DFT results

Calculations on an O atom (neighbours Ga at 1.86 Å (which has 4 O), Zn at 1.93 Å (4 O), Zn at 1.98 Å (4 O), Zn at 2.27 Å (4 O); 2.73 Å from the defect) at an O vacancy (charge 0; the missing O was bonded to 1 Ga and 2 Zn; nearest metals Ga at 1.5 Å, Zn at 1.6 Å, Zn at 1.7 Å, Zn at 3.2 Å and Ga at 3.3 Å) in amorphous In-Ga-Zn oxide (In:Ga:Zn = 1:1:2) with LAK on r2SCAN geometries (remark: such values missed their lab check; a learned potential made the glass) yield a quadrupole coupling C_Q of ¹⁷O of -2.44 MHz and a field-gradient asymmetry η of 0.28.
With LAK on r2SCAN geometries, we obtain for an O atom (bonded to 1 In, 1 Ga and 2 Zn; 3.40 Å from the defect) at an O vacancy (charge +2; the missing O was bonded to 1 Ga and 2 Zn; nearest metals Ga at 2.0 Å, Ga at 3.0 Å, Zn at 3.0 Å, Zn at 3.0 Å and Ga at 3.1 Å) in a-InGaZnO4 obtained at a quenching rate of 270 K ps⁻¹ (remark: such values missed their lab check; a learned potential made the glass; includes a lasting rearrangement of the glass; the sign means little, as η is near 1) a quadrupole coupling C_Q of ¹⁷O of 1.63 MHz.
Calculations on an O atom (bonded to 2 In and 2 Zn; 3.13 Å from the defect) at interstitial H (charge -1; as a hydroxyl; nearest metals Zn at 2.5 Å, Zn at 2.5 Å, Zn at 2.6 Å, In at 2.6 Å and In at 2.6 Å) in amorphous In-Zn oxide (In:Zn = 1:1) with HSE06 on r2SCAN geometries (remark: such values missed their lab check; a learned potential made the glass; metals trap two of the electrons, and in HSE06 such forms are almost never as stable as charge +1) yield a quadrupole coupling C_Q of ¹⁷O of -2.81 MHz.
Calculations on an O atom (bonded to 1 Ga and 3 Zn; 2.69 Å from the defect) at an O vacancy holding one H (charge +1; as H on metal; the missing O was bonded to 1 In, 2 Ga and 1 Zn; nearest metals Ga at 1.8 Å, Zn at 1.9 Å, In at 2.6 Å, Ga at 2.9 Å and Ga at 3.3 Å) in a-InGaZnO (In:Ga:Zn = 1:3:6) with r²SCAN (remark: such values missed their lab check; a learned potential made the glass; includes a lasting rearrangement of the glass) yield a quadrupole coupling C_Q of ¹⁷O of -2.60 MHz and a field-gradient asymmetry η of 0.46.
Calculations on an O atom (of a hydroxyl; neighbours In at 2.14 Å (which has 5 O), In at 2.20 Å (6 O), Zn at 2.47 Å (5 O); H at 0.994 Å; 0.99 Å from the defect) at interstitial H (charge +1; as a hydroxyl; nearest metals In at 2.5 Å, In at 2.7 Å, In at 2.7 Å, Zn at 2.8 Å and Zn at 3.0 Å) in amorphous In-Ga-Zn oxide (In:Ga:Zn = 5:1:6) with LAK on r2SCAN geometries (remark: such values missed their lab check; a learned potential made the glass) yield a quadrupole coupling C_Q of ¹⁷O of -4.74 MHz and a field-gradient asymmetry η of 0.67.
Calculations on an O atom (bonded to 1 In, 2 Ga and 1 Zn; 2.79 Å from the defect) at an O vacancy holding two H (charge +2; as one H on metal and a hydroxyl; the missing O was bonded to 1 In, 2 Ga and 1 Zn; nearest metals Zn at 1.8 Å, In at 2.0 Å, Ga at 2.4 Å, Ga at 2.8 Å and Ga at 3.2 Å) in a-InGaZnO (In:Ga:Zn = 1:2:1) with r²SCAN (remark: such values missed their lab check; a learned potential made the glass; includes a lasting rearrangement of the glass; the sign means little, as η is near 1) yield a quadrupole coupling C_Q of ¹⁷O of -2.61 MHz and a field-gradient asymmetry η of 0.94.
With HSE06 on r2SCAN geometries, we obtain for an O atom (bonded to 1 In and 2 Ga; 3.31 Å from the defect) at an O vacancy holding one H (charge -1; as H on metal; the missing O was bonded to 3 Ga; nearest metals Ga at 1.6 Å, In at 1.8 Å, Ga at 2.1 Å, Ga at 3.1 Å and Ga at 3.4 Å) in amorphous oxide of In and Ga in the atomic ratio 1:5 (remark: such values missed their lab check; a learned potential made the glass; metals trap two of the electrons, and in HSE06 such forms are almost never as stable as charge +1) a quadrupole coupling C_Q of ¹⁷O of 5.11 MHz.
Calculations on an O atom (bonded to 1 In and 2 Ga; 2.92 Å from the defect) at interstitial H (charge -1; as a hydroxyl; nearest metals Ga at 2.4 Å, In at 2.6 Å, Ga at 2.9 Å, Ga at 3.0 Å and Ga at 3.1 Å) in amorphous oxide of In and Ga in the atomic ratio 1:1 with LAK on r2SCAN geometries (remark: such values missed their lab check; a learned potential made the glass; metals trap two of the electrons, and in HSE06 such forms are almost never as stable as charge +1; includes a lasting rearrangement of the glass) yield a quadrupole coupling C_Q of ¹⁷O of 5.34 MHz.
With LAK on r2SCAN geometries, we obtain for an O atom (bonded to 3 In; 3.05 Å from the defect) at interstitial H (charge +1; as a hydroxyl; nearest metals Ga at 2.5 Å, In at 2.6 Å, In at 2.6 Å, Zn at 2.8 Å and In at 2.9 Å) in a-InGaZnO (In:Ga:Zn = 2:1:1) (remark: such values missed their lab check; a learned potential made the glass; the sign means little, as η is near 1) a quadrupole coupling C_Q of ¹⁷O of -3.41 MHz.
Calculations on an O atom (bonded to 1 In and 3 Zn; 3.08 Å from the defect) at interstitial H (charge -1; as H on metal; nearest metals Zn at 1.6 Å, In at 2.0 Å, Zn at 2.3 Å, Zn at 2.8 Å and In at 3.3 Å) in amorphous In-Zn oxide (In:Zn = 1:2) with LAK on r2SCAN geometries (remark: such values missed their lab check; a learned potential made the glass; usually not the lowest form at this charge) yield a quadrupole coupling C_Q of ¹⁷O of -1.40 MHz.
With r²SCAN, we obtain for an O atom (bonded to 3 In; 3.99 Å from the defect) at an O vacancy (charge 0; the missing O was bonded to 2 In, 1 Ga and 1 Zn; nearest metals Ga at 1.5 Å, In at 1.9 Å, Zn at 2.0 Å, In at 2.6 Å and Ga at 3.0 Å) in a-InGaZnO (In:Ga:Zn = 3:1:2) (remark: such values missed their lab check; a learned potential made the glass) a quadrupole coupling C_Q of ¹⁷O of 4.68 MHz and a field-gradient asymmetry η of 0.38.
With r²SCAN, we obtain for an O atom (bonded to 2 In, 1 Ga and 1 Zn; 2.75 Å from the defect) at interstitial H (charge -1; as H on metal; nearest metals Ga at 1.6 Å, In at 2.2 Å, Ga at 3.0 Å, Zn at 3.0 Å and Ga at 3.3 Å) in amorphous In-Ga-Zn oxide (In:Ga:Zn = 2:3:1) (remark: such values missed their lab check; a learned potential made the glass; usually not the lowest form at this charge; includes a lasting rearrangement of the glass; the sign means little, as η is near 1) a quadrupole coupling C_Q of ¹⁷O of -2.43 MHz and a field-gradient asymmetry η of 0.94.